Simulation summary

Q: What does transition-state theory on optB88-vdW//r2SCAN+rVV10 give for Mo(CO)6 adsorbed on a full inhibitor layer of CF3COOH (bound by CF3COOH → C2O2F3* + ½ H2; 5.6 per nm²) on bare TiN(100) (1.78 nm² cell) (remark: not checked against measurements; with estimated vibrations)?
A: The log10 of the rate constant for non-dissociative desorption in s⁻¹ at 150 °C is 12.4.

Q: What does transition-state theory on rev-vdW-DF2//r2SCAN+rVV10 give for the reaction O-[C3H9Si]* + InMe3 → O-InMe2* + [C3H9Si]Me (InMe3 = trimethylindium) at a full inhibitor layer of (dimethylamino)trimethylsilane (bound by SiMe3(NMe2) + H* → SiC3H9* + C2H7N; 2.5 per nm²) on amorphous HfO2 with 6.7 OH/nm² (cell footprint 1.19 nm², gas pressure set to 10 Pa) (remark: not checked against measurements; from a constrained structure, not a true saddle; one patch of a glass that a learned potential made; with estimated vibrations)?
A: The lg(r_net / s⁻¹) per site, competing pathways excluded, T = 150 °C is -19.2, the lg(r_net / s⁻¹) per site, competing pathways excluded, T = 250 °C is -16.3 and the lg(r_net / s⁻¹) per site, competing pathways excluded, T = 350 °C is -14.2.

Task: estimate the transition-state theory on optB88-vdW//r2SCAN+rVV10 result for H2 adsorbed on methylated amorphous SiO2 (a model of SiOCH), with 2.8 Si-CH3 and 1.4 OH per nm², carrying the product of O-H* + Ru(dmpd)2 → O-Ru(dmpd)* + Hdmpd (cell footprint 1.45 nm², gas pressure set to 10 Pa) (remark: not checked against measurements; one patch of a glass that a learned potential made; the precursor's own reaction is doubtful; the slab may have a lower form).
Answer: common logarithm of the fraction of sites occupied by the intact molecule at equilibrium at 250 °C, disregarding reactions -6.3

Q: What does optB88-vdW//r2SCAN+rVV10 give for the reaction SiH3(NiPr2) → SiH2(NiPr2)* + H* (SiH3(NiPr2) = (diisopropylamino)silane) at a full inhibitor layer of butanethiol (bound by BuSH → C4H9S* + ½ H2; 6.1 per nm²), less one molecule per cell, on clean W(110) (1.48 nm² surface unit cell) (remark: not checked against measurements; the reference layer relaxed to a lower form)?
A: The reaction energy to the adsorbed products, relative to the separated reactants is 0.17 eV.

Task: estimate the RPBE//r2SCAN+rVV10 result for the reaction Ru(acac)3 → C15H20O6Ru* + H* (by C-H scission; Ru(acac)3 = tris(acetylacetonato)ruthenium) on clean Cu(111) (1.48 nm² surface unit cell) (remark: not checked against measurements).
Answer: reaction energy to the adsorbed products, relative to the separated reactants 2.49 eV

Task: estimate the transition-state theory on optB88-vdW//r2SCAN+rVV10 result for the reaction [C4H9S]* + SiH(NMe2)3 → NMe2* + [C4H9S]SiH(NMe2)2 (SiH(NMe2)3 = tris(dimethylamino)silane) at a full inhibitor layer of butanethiol (bound by BuSH → C4H9S* + ½ H2; 5.7 per nm²), less one molecule per cell, on clean Ru(0001) (cell footprint 1.57 nm², gas pressure set to 10 Pa) (remark: not checked against measurements; from a constrained structure, not a true saddle; the final products' energy is unknown; with estimated vibrations).
Answer: lg(r_net / s⁻¹) per site, competing pathways excluded, T = 150 °C -51.6, lg(r_net / s⁻¹) per site, competing pathways excluded, T = 250 °C -42.5 and lg(r_net / s⁻¹) per site, competing pathways excluded, T = 350 °C -36.3